First-principles data

cubic barium fluoride (111)/cubic titanium carbide (100) interface / r2SCAN+rVV10 (remark: an idealized interface; this method failed its lab check) / inverse areal capacitance of the interface with ions held fixed: 1.8 m²/F / EOT adder in the frozen-ion approximation: 0.6 Å
Hf5Ga3 on AlGaAs2(001) / r2SCAN / γ_int: 0.10 J/m²
P-4m2 AlGaAs2(001) [zincblende (100)] on I-42d CdSnP2(100), fit 4 / r2SCAN+rVV10 with dielectric-dependent hybrid r2SCAN band edges (remark: not checked against measurements) / valence band lineup (AlGaAs2 measured from CdSnP2): 0.05 eV / conduction band lineup (AlGaAs2 measured from CdSnP2): 0.62 eV
H-phase Ti2AlN(0001) contact to α-B6O(10-11) / r2SCAN+rVV10 with HSE06 band edges (remark: this method failed a lab check: a barrier's change between two metals on one substrate) / Schottky barrier to the conduction band: 0.21 eV / Schottky barrier to the valence band: 2.60 eV
Cmcm ZrSi2(010) on I41/amd In2S3(001) / r2SCAN+rVV10 (remark: this method failed a lab check: work of separation) / work of separation W_sep: 2.03 J/m²
trigonal Co2AlSi2(01-11) contact to orthorhombic perovskite barium titanate (010) / r2SCAN+rVV10 with HSE06 band edges (remark: this method failed a lab check: a barrier's change between two metals on one substrate) / Schottky barrier to the conduction band: 0.16 eV / Schottky barrier to the valence band: 3.36 eV
tetragonal silver hexafluorotantalate (102) on cubic boron arsenide (110) / r2SCAN+rVV10 with HSE06 band edges / valence band lineup (AgTaF6 measured from BAs): -2.38 eV / conduction band lineup (AgTaF6 measured from BAs): 1.06 eV
Fd-3m MgAl2O4(111) on Pna21 MgGeN2(010) / r2SCAN+rVV10 with HSE06 band edges / valence band lineup (MgAl2O4 measured from MgGeN2): -1.16 eV / conduction band lineup (MgAl2O4 measured from MgGeN2): 1.94 eV